Computed values

Compound  Space group  Case  Functional  Remark  Equilibrium activation energy of diffusion by Zr vacancies, from its most stable site (Zr-rich) [eV]  Equilibrium activation energy of diffusion by Zr vacancies, from its most stable site (N-rich) [eV]
ZrN  Fm3̄m  tungsten impurity atoms dissolved, rich limits from the elemental reference phases or the onset of spontaneous vacancy formation, neglecting secondary compound phases  optB86b-vdW on r2SCAN geometries  the same calculation in r2SCAN missed its lab check  6.61  3.79